DFT results

periclase (magnesium oxide), B_{Mg}-B_{Mg} pair, charge -1, spin 1/2, about C2v symmetry, nucleus: Mg with 6 O at 1.91 to 2.14 Å, 4.4 Å from the atom with the most spin, mean of 2 alike by HSE06 (remark: the isotropic part lacks core polarization) → isotropic hyperfine constant a(²⁵Mg) -5.25 MHz, anisotropic ²⁵Mg hyperfine coupling constant b (A∥ = a + 2b) -0.40 MHz
the reaction HCOOH* → COOH* + H* on Rh(111) precovered with 1.3 hfac per nm², 1.57 nm² cell, hfac: hexafluoroacetylacetonate by RPBE//rev-vdW-DF2 (remark: the clean surface's value is doubtful; the clean surface's cell may differ in width) → difference in gas-referenced transition-state energy between the covered and clean surfaces (covered − clean) -0.01 eV